Computed values

crystal & space group & case & theory & density of states N(E) averaged over approximately E$_F$ ± 0.4 eV [states/eV per atom] \\
\hline
Nb$_6$CrGa$_2$ & P31m & Cd$_{\mathrm{Ga}}$, 1 in 6 & HISS & 0.679 \\